Relaxed structures from a DFT study of interstitial B at the prismatic ⟨a⟩ edge dislocation in Co (P63/mmc)

They can include metastable forms and reference structures, such as a clean host or a free molecule. Learned potentials proposed many of the starting structures, and made any amorphous part.

The defect in the dipole's cell (BCo648, net moment 1071 μB), relaxed in RPBE with the first 422 atoms held:
649
Lattice="34.2018 0 0 1.196 26.1624 0 0 0 8.156" pbc="T T T"
Co 30.947 1.248 0.001
Co 17.907 1.325 0.001
Co 15.282 1.448 0.001
Co 33.582 1.363 0.001
Co 2.027 1.491 0.001
Co 4.681 1.609 0.001
Co 12.645 1.569 0.001
Co 7.336 1.68 0.001
Co 10.004 1.654 0.001
Co 21.863 3.33 0.001
Co 27.003 3.29 0.001
Co 29.584 3.343 0.001
Co 19.279 3.416 0.001
Co 32.184 3.433 0.001
Co 0.604 3.548 0.001
Co 16.681 3.523 0.001
Co 14.055 3.643 0.001
Co 3.256 3.677 0.001
Co 5.948 3.788 0.001
Co 8.689 3.794 0.001
Co 11.393 3.764 0.001
Co 20.625 5.539 0.001
Co 23.17 5.476 0.001
Co 25.712 5.454 0
Co 28.258 5.478 0
Co 30.814 5.542 0
Co 18.069 5.632 0.001
Co 33.387 5.639 0
Co 15.489 5.74 0.001
Co 1.791 5.756 0
Co 4.462 5.893 0
Co 12.86 5.859 0.001
Co 7.307 5.96 0.001
Co 10.089 5.976 0.001
Co 24.451 7.643 0
Co 26.961 7.641 0
Co 21.945 7.691 0.001
Co 29.471 7.686 0
Co 19.448 7.778 0.001
Co 31.973 7.774 0
Co 16.964 7.889 0.001
Co 34.456 7.896 0.001
Co 14.511 8.026 0.001
Co 2.693 8.055 0.001
Co 12.108 8.194 0.001
Co 5.075 8.252 0.001
Co 7.418 8.374 0.002
Co 9.756 8.363 0.001
Co 28.177 9.848 0
Co 20.755 9.941 0.001
Co 30.647 9.928 0
Co 33.101 10.05 0.001
Co 18.301 10.056 0.001
Co 1.332 10.203 0.001
Co 15.864 10.191 0.001
Co 13.442 10.341 0.001
Co 3.75 10.373 0.001
Co 6.172 10.517 0.001
Co 11.025 10.488 0.001
Co 8.597 10.565 0.001
Co 17.148 12.363 0.001
Co 34.24 12.359 0.001
Co 2.466 12.515 0.001
Co 14.72 12.501 0.001
Co 4.905 12.645 0.001
Co 12.286 12.629 0.001
Co 7.365 12.718 0.001
Co 9.833 12.71 0.001
Co 1.202 14.665 0.001
Co 15.973 14.668 0.001
Co 3.648 14.791 0.001
Co 13.531 14.785 0.001
Co 6.114 14.875 0.001
Co 8.594 14.902 0.001
Co 11.071 14.87 0.001
Co 2.369 16.935 0.001
Co 14.794 16.94 0.001
Co 4.845 17.024 0.001
Co 12.322 17.026 0.001
Co 7.337 17.072 0.001
Co 9.833 17.072 0.001
Co 3.535 19.158 0.001
Co 6.054 19.223 0.001
Co 8.577 19.248 0.001
Co 11.097 19.229 0.001
Co 13.61 19.169 0.001
Co 2.163 21.256 0.001
Co 4.732 21.344 0.001
Co 14.95 21.284 0.001
Co 7.291 21.399 0.001
Co 9.845 21.406 0.001
Co 12.396 21.365 0.001
Co 34.966 23.315 0.001
Co 3.377 23.429 0.001
Co 5.975 23.517 0.001
Co 11.141 23.542 0.001
Co 13.726 23.47 0.001
Co 8.561 23.56 0.001
Co 1.986 25.481 0.001
Co 15.089 25.548 0.001
Co 4.62 25.599 0.001
Co 12.473 25.646 0.001
Co 7.243 25.683 0.001
Co 9.857 25.705 0.001
Co 16.566 0.744 2.04
Co 32.291 0.679 2.04
Co 0.731 0.806 2.04
Co 3.376 0.924 2.04
Co 13.939 0.867 2.04
Co 6.025 1.021 2.04
Co 8.662 1.047 2.04
Co 11.309 0.97 2.04
Co 20.552 2.698 2.04
Co 30.901 2.732 2.04
Co 17.96 2.802 2.04
Co 33.513 2.845 2.04
Co 15.352 2.922 2.04
Co 1.942 2.969 2.04
Co 12.724 3.042 2.04
Co 4.597 3.087 2.04
Co 10.064 3.137 2.04
Co 7.308 3.195 2.04
Co 21.884 4.802 2.04
Co 24.435 4.759 2.039
Co 26.988 4.764 2.04
Co 29.547 4.817 2.04
Co 19.329 4.884 2.04
Co 32.116 4.905 2.04
Co 0.498 5.011 2.04
Co 16.766 4.986 2.04
Co 3.113 5.12 2.04
Co 14.178 5.092 2.04
Co 5.794 5.2 2.04
Co 8.76 5.176 2.04
Co 11.54 5.184 2.04
Co 23.183 6.936 2.039
Co 25.704 6.915 2.039
Co 28.227 6.94 2.039
Co 20.671 6.998 2.04
Co 30.746 7.003 2.039
Co 18.172 7.089 2.04
Co 33.251 7.098 2.04
Co 1.523 7.213 2.04
Co 15.695 7.195 2.04
Co 3.937 7.349 2.04
Co 13.263 7.314 2.04
Co 10.896 7.438 2.04
Co 6.281 7.463 2.041
Co 8.582 7.479 2.041
Co 21.96 9.141 2.04
Co 24.448 9.093 2.039
Co 26.944 9.091 2.039
Co 29.437 9.137 2.039
Co 19.489 9.227 2.04
Co 31.914 9.225 2.04
Co 17.037 9.339 2.04
Co 34.367 9.346 2.04
Co 2.593 9.495 2.04
Co 14.605 9.47 2.04
Co 12.192 9.616 2.04
Co 5.001 9.655 2.04
Co 9.791 9.741 2.04
Co 7.399 9.761 2.041
Co 18.31 11.501 2.04
Co 33.081 11.494 2.04
Co 1.31 11.644 2.04
Co 15.879 11.634 2.04
Co 3.734 11.798 2.04
Co 13.454 11.774 2.04
Co 6.161 11.919 2.04
Co 11.028 11.897 2.04
Co 8.596 11.958 2.04
Co 17.136 13.806 2.04
Co 34.246 13.8 2.04
Co 14.705 13.942 2.04
Co 2.472 13.952 2.04
Co 4.911 14.076 2.04
Co 7.362 14.142 2.04
Co 9.819 14.136 2.04
Co 12.267 14.062 2.04
Co 1.183 16.109 2.04
Co 15.982 16.112 2.04
Co 3.635 16.233 2.04
Co 13.528 16.227 2.04
Co 6.105 16.314 2.04
Co 8.584 16.34 2.04
Co 11.061 16.309 2.04
Co 2.308 18.386 2.04
Co 14.834 18.39 2.04
Co 4.811 18.475 2.04
Co 7.321 18.523 2.04
Co 9.83 18.522 2.04
Co 12.336 18.475 2.04
Co 3.465 20.619 2.04
Co 13.654 20.628 2.04
Co 6.022 20.685 2.04
Co 8.568 20.71 2.04
Co 11.11 20.689 2.04
Co 2.094 22.727 2.04
Co 4.695 22.818 2.04
Co 12.416 22.836 2.04
Co 14.999 22.752 2.04
Co 7.276 22.873 2.04
Co 9.846 22.879 2.04
Co 16.37 24.843 2.04
Co 34.897 24.797 2.04
Co 3.33 24.912 2.04
Co 5.953 25.005 2.04
Co 8.555 25.049 2.04
Co 11.148 25.03 2.04
Co 13.756 24.95 2.04
Co 30.947 1.248 4.079
Co 17.907 1.325 4.079
Co 15.282 1.448 4.079
Co 33.582 1.363 4.079
Co 2.027 1.491 4.079
Co 4.681 1.609 4.079
Co 12.645 1.569 4.079
Co 7.336 1.68 4.079
Co 10.004 1.654 4.079
Co 21.863 3.33 4.079
Co 27.003 3.29 4.079
Co 29.584 3.343 4.079
Co 19.279 3.416 4.079
Co 32.184 3.433 4.079
Co 0.604 3.548 4.078
Co 16.681 3.523 4.079
Co 14.055 3.643 4.079
Co 3.256 3.677 4.079
Co 5.948 3.788 4.079
Co 8.689 3.794 4.079
Co 11.393 3.764 4.079
Co 20.625 5.539 4.079
Co 23.17 5.476 4.079
Co 25.712 5.454 4.078
Co 28.258 5.478 4.078
Co 30.814 5.542 4.078
Co 18.069 5.632 4.079
Co 33.387 5.639 4.078
Co 15.489 5.74 4.079
Co 1.791 5.756 4.078
Co 4.462 5.893 4.078
Co 12.86 5.859 4.079
Co 7.307 5.96 4.079
Co 10.089 5.976 4.079
Co 24.451 7.643 4.078
Co 26.961 7.641 4.078
Co 21.945 7.691 4.079
Co 29.471 7.686 4.078
Co 19.448 7.778 4.079
Co 31.973 7.774 4.078
Co 16.964 7.889 4.079
Co 34.456 7.897 4.079
Co 14.511 8.026 4.079
Co 2.693 8.055 4.079
Co 12.108 8.194 4.079
Co 5.075 8.252 4.079
Co 7.418 8.374 4.08
Co 9.756 8.363 4.079
Co 28.177 9.848 4.078
Co 20.755 9.941 4.079
Co 30.647 9.928 4.078
Co 33.101 10.05 4.079
Co 18.301 10.056 4.079
Co 1.332 10.203 4.079
Co 15.864 10.191 4.079
Co 13.442 10.341 4.079
Co 3.75 10.373 4.079
Co 6.172 10.517 4.079
Co 11.025 10.488 4.079
Co 8.597 10.565 4.079
Co 17.148 12.363 4.079
Co 34.24 12.359 4.079
Co 2.466 12.515 4.079
Co 14.72 12.501 4.079
Co 4.905 12.645 4.079
Co 12.286 12.629 4.079
Co 7.365 12.718 4.079
Co 9.833 12.71 4.079
Co 1.202 14.665 4.079
Co 15.973 14.668 4.079
Co 3.648 14.791 4.079
Co 13.531 14.785 4.079
Co 6.114 14.875 4.079
Co 8.594 14.902 4.079
Co 11.071 14.87 4.079
Co 2.369 16.935 4.079
Co 14.794 16.94 4.079
Co 4.845 17.024 4.079
Co 12.322 17.026 4.079
Co 7.337 17.072 4.079
Co 9.833 17.072 4.079
Co 3.535 19.158 4.079
Co 6.054 19.223 4.079
Co 8.577 19.248 4.079
Co 11.097 19.229 4.079
Co 13.61 19.169 4.079
Co 2.163 21.256 4.079
Co 4.732 21.344 4.079
Co 14.95 21.284 4.079
Co 7.291 21.399 4.079
Co 9.845 21.406 4.079
Co 12.396 21.365 4.079
Co 34.966 23.315 4.079
Co 3.377 23.429 4.079
Co 5.975 23.517 4.079
Co 11.141 23.542 4.079
Co 13.726 23.47 4.079
Co 8.561 23.56 4.079
Co 1.986 25.481 4.079
Co 15.089 25.548 4.079
Co 4.62 25.599 4.079
Co 12.473 25.646 4.079
Co 7.243 25.683 4.079
Co 9.857 25.705 4.079
Co 16.566 0.744 6.118
Co 32.291 0.679 6.118
Co 0.731 0.806 6.118
Co 3.376 0.924 6.118
Co 13.939 0.867 6.118
Co 6.025 1.021 6.118
Co 8.662 1.047 6.118
Co 11.309 0.97 6.118
Co 20.552 2.698 6.118
Co 30.901 2.732 6.118
Co 17.96 2.802 6.118
Co 33.513 2.845 6.118
Co 15.352 2.922 6.118
Co 1.942 2.969 6.118
Co 12.724 3.042 6.118
Co 4.597 3.087 6.118
Co 10.064 3.137 6.118
Co 7.308 3.195 6.118
Co 21.884 4.802 6.118
Co 24.435 4.759 6.117
Co 26.988 4.764 6.118
Co 29.547 4.817 6.118
Co 19.329 4.884 6.118
Co 32.116 4.905 6.118
Co 0.498 5.011 6.118
Co 16.766 4.986 6.118
Co 3.113 5.12 6.118
Co 14.178 5.092 6.118
Co 5.794 5.2 6.118
Co 8.76 5.176 6.118
Co 11.54 5.184 6.118
Co 23.183 6.936 6.117
Co 25.704 6.915 6.117
Co 28.227 6.94 6.117
Co 20.671 6.998 6.118
Co 30.746 7.003 6.117
Co 18.172 7.089 6.118
Co 33.251 7.098 6.118
Co 1.523 7.213 6.118
Co 15.695 7.195 6.118
Co 3.937 7.349 6.118
Co 13.263 7.314 6.118
Co 10.896 7.438 6.118
Co 6.281 7.463 6.119
Co 8.582 7.479 6.119
Co 21.96 9.141 6.118
Co 24.448 9.093 6.117
Co 26.944 9.091 6.117
Co 29.437 9.137 6.117
Co 19.489 9.227 6.118
Co 31.914 9.225 6.118
Co 17.037 9.339 6.118
Co 34.367 9.346 6.118
Co 2.593 9.495 6.118
Co 14.605 9.47 6.118
Co 12.192 9.616 6.118
Co 5.001 9.655 6.118
Co 9.791 9.741 6.118
Co 7.399 9.761 6.119
Co 18.31 11.501 6.118
Co 33.081 11.494 6.118
Co 1.31 11.644 6.118
Co 15.879 11.634 6.118
Co 3.734 11.798 6.118
Co 13.454 11.774 6.118
Co 6.161 11.919 6.118
Co 11.028 11.897 6.118
Co 8.596 11.958 6.118
Co 17.136 13.806 6.118
Co 34.246 13.8 6.118
Co 14.705 13.942 6.118
Co 2.472 13.952 6.118
Co 4.911 14.076 6.118
Co 7.362 14.142 6.118
Co 9.819 14.136 6.118
Co 12.267 14.062 6.118
Co 1.183 16.109 6.118
Co 15.982 16.112 6.118
Co 3.635 16.233 6.118
Co 13.528 16.227 6.118
Co 6.105 16.314 6.118
Co 8.584 16.34 6.118
Co 11.061 16.309 6.118
Co 2.308 18.386 6.118
Co 14.834 18.39 6.118
Co 4.811 18.475 6.118
Co 7.321 18.523 6.118
Co 9.83 18.522 6.118
Co 12.336 18.475 6.118
Co 3.465 20.619 6.118
Co 13.654 20.628 6.118
Co 6.022 20.685 6.118
Co 8.568 20.71 6.118
Co 11.11 20.689 6.118
Co 2.094 22.727 6.118
Co 4.695 22.818 6.118
Co 12.416 22.836 6.118
Co 14.999 22.752 6.118
Co 7.276 22.873 6.118
Co 9.846 22.879 6.118
Co 16.37 24.843 6.118
Co 34.897 24.797 6.118
Co 3.33 24.912 6.118
Co 5.953 25.005 6.118
Co 8.555 25.049 6.118
Co 11.148 25.03 6.118
Co 13.756 24.95 6.118
Co 23.138 1.12 0.001
Co 25.719 1.093 0.001
Co 28.307 1.138 0.001
Co 20.526 1.217 0.001
Co 24.435 3.279 0.001
Co 25.698 9.827 0
Co 23.222 9.86 0
Co 24.464 12.035 0.001
Co 26.921 12.024 0
Co 22.016 12.11 0.001
Co 29.372 12.084 0
Co 19.579 12.228 0.001
Co 31.811 12.205 0
Co 25.689 14.212 0
Co 28.126 14.244 0
Co 23.255 14.278 0.001
Co 20.831 14.401 0.001
Co 30.552 14.36 -0.001
Co 18.405 14.534 0.001
Co 32.975 14.511 0.001
Co 24.497 16.434 -0.001
Co 19.677 16.702 0.002
Co 31.701 16.66 0.003
Co 17.245 16.826 0.002
Co 34.123 16.809 0.001
Co 25.744 18.631 0.018
Co 23.394 18.727 0.019
Co 18.573 18.973 0.001
Co 1.04 19.061 0.001
Co 16.103 19.077 0.002
Co 22.617 20.987 0.022
Co 28.642 20.951 0.005
Co 31.229 21.046 0.008
Co 20.034 21.088 0.008
Co 17.486 21.189 0.003
Co 33.803 21.152 0.003
Co 26.932 22.817 0.018
Co 21.502 23.147 0
Co 29.727 23.088 0.002
Co 32.36 23.207 0.002
Co 18.893 23.265 0.002
Co 16.307 23.374 0.002
Co 25.619 25.067 0.003
Co 30.91 25.245 0.002
Co 20.319 25.315 0.002
Co 17.698 25.436 0.002
Co 33.556 25.363 0.003
Co 28.045 18.697 0.059
Co 24.422 0.424 2.04
Co 27.019 0.44 2.04
Co 21.809 0.51 2.04
Co 19.187 0.629 2.04
Co 29.653 0.562 2.04
Co 23.141 2.612 2.04
Co 25.718 2.587 2.04
Co 28.296 2.632 2.04
Co 23.213 11.3 2.04
Co 25.688 11.266 2.039
Co 28.168 11.288 2.039
Co 20.754 11.385 2.04
Co 30.634 11.368 2.04
Co 26.919 13.449 2.04
Co 22 13.546 2.04
Co 24.452 13.464 2.04
Co 29.38 13.513 2.04
Co 31.82 13.64 2.04
Co 19.567 13.67 2.04
Co 25.696 15.609 2.04
Co 28.122 15.646 2.04
Co 23.265 15.696 2.04
Co 20.846 15.837 2.04
Co 30.544 15.777 2.04
Co 32.958 15.95 2.04
Co 18.421 15.977 2.04
Co 24.547 17.819 2.04
Co 26.891 17.796 2.04
Co 29.247 17.881 2.04
Co 22.18 17.992 2.04
Co 19.768 18.145 2.04
Co 31.614 18.097 2.04
Co 17.312 18.273 2.04
Co 34.041 18.257 2.04
Co 24.025 20.193 2.04
Co 29.878 20.234 2.04
Co 21.335 20.305 2.04
Co 26.971 20.26 2.045
Co 18.748 20.421 2.04
Co 32.519 20.391 2.04
Co 16.196 20.531 2.04
Co 35.105 20.517 2.04
Co 25.504 22.277 2.039
Co 22.82 22.422 2.04
Co 28.379 22.36 2.039
Co 20.185 22.535 2.04
Co 31.049 22.48 2.04
Co 17.582 22.646 2.04
Co 33.683 22.61 2.04
Co 26.92 24.408 2.04
Co 24.262 24.485 2.04
Co 29.602 24.548 2.04
Co 21.612 24.611 2.04
Co 18.983 24.73 2.04
Co 32.256 24.673 2.04
Co 28.046 18.696 4.022
Co 23.138 1.12 4.079
Co 25.719 1.093 4.079
Co 28.307 1.138 4.079
Co 20.526 1.217 4.079
Co 24.435 3.279 4.078
Co 25.698 9.827 4.078
Co 23.222 9.86 4.079
Co 24.464 12.035 4.079
Co 26.921 12.024 4.079
Co 22.016 12.11 4.078
Co 29.372 12.084 4.079
Co 19.579 12.228 4.079
Co 31.811 12.205 4.079
Co 25.689 14.212 4.079
Co 28.126 14.244 4.079
Co 23.255 14.278 4.079
Co 20.831 14.401 4.079
Co 30.552 14.36 4.08
Co 18.405 14.534 4.079
Co 32.975 14.511 4.079
Co 24.497 16.434 4.081
Co 26.901 16.394 4.086
Co 29.296 16.506 4.089
Co 22.092 16.566 4.081
Co 19.677 16.702 4.078
Co 31.7 16.66 4.077
Co 17.245 16.826 4.079
Co 34.123 16.809 4.079
Co 25.746 18.631 4.064
Co 23.395 18.727 4.061
Co 30.38 18.806 4.086
Co 21.01 18.863 4.081
Co 32.781 18.944 4.082
Co 18.573 18.973 4.079
Co 1.04 19.061 4.079
Co 16.103 19.077 4.078
Co 22.616 20.986 4.058
Co 28.644 20.951 4.074
Co 31.23 21.046 4.072
Co 20.033 21.088 4.072
Co 17.486 21.189 4.078
Co 33.803 21.152 4.077
Co 26.931 22.814 4.061
Co 24.163 23.013 4.083
Co 21.502 23.147 4.08
Co 29.727 23.088 4.078
Co 32.361 23.207 4.078
Co 18.893 23.265 4.078
Co 16.307 23.374 4.078
Co 25.619 25.067 4.077
Co 28.22 25.081 4.082
Co 22.962 25.189 4.082
Co 30.91 25.245 4.077
Co 20.319 25.315 4.078
Co 17.698 25.436 4.078
Co 33.556 25.363 4.077
Co 25.275 20.866 4.16
Co 24.42 0.423 6.118
Co 27.017 0.445 6.118
Co 21.812 0.508 6.118
Co 19.185 0.632 6.118
Co 29.658 0.569 6.118
Co 23.141 2.611 6.118
Co 25.716 2.588 6.118
Co 28.296 2.633 6.118
Co 23.213 11.301 6.118
Co 25.688 11.268 6.117
Co 28.167 11.29 6.117
Co 20.753 11.385 6.118
Co 30.634 11.37 6.117
Co 21.998 13.543 6.118
Co 24.451 13.465 6.118
Co 26.919 13.455 6.118
Co 29.377 13.52 6.118
Co 31.817 13.646 6.118
Co 19.566 13.67 6.118
Co 25.686 15.619 6.118
Co 23.253 15.696 6.118
Co 28.114 15.665 6.118
Co 20.839 15.837 6.118
Co 30.536 15.795 6.118
Co 18.417 15.975 6.118
Co 32.955 15.952 6.118
Co 24.499 17.824 6.118
Co 26.862 17.823 6.119
Co 22.153 18.013 6.118
Co 29.199 17.956 6.118
Co 19.748 18.144 6.118
Co 31.603 18.099 6.118
Co 17.304 18.273 6.118
Co 34.039 18.256 6.118
B 25.568 19.626 6.119
Co 23.692 20.172 6.118
Co 27.42 20.21 6.115
Co 21.237 20.326 6.118
Co 29.983 20.284 6.118
Co 18.721 20.426 6.118
Co 32.543 20.398 6.118
Co 16.188 20.532 6.118
Co 35.111 20.517 6.118
Co 25.553 22.242 6.118
Co 22.792 22.444 6.117
Co 28.401 22.43 6.118
Co 20.165 22.549 6.118
Co 31.076 22.505 6.118
Co 17.575 22.65 6.118
Co 33.69 22.613 6.118
Co 26.904 24.403 6.117
Co 24.276 24.466 6.118
Co 21.604 24.622 6.118
Co 29.618 24.571 6.118
Co 18.976 24.736 6.118
Co 32.268 24.684 6.118
Co 26.901 16.394 8.15
Co 29.296 16.506 8.147
Co 30.38 18.806 8.15
Co 25.28 20.867 8.077
Co 22.092 16.566 8.154
Co 21.01 18.863 8.155
Co 32.781 18.944 8.154
Co 24.164 23.013 8.153
Co 28.22 25.082 8.154
Co 22.962 25.189 8.154
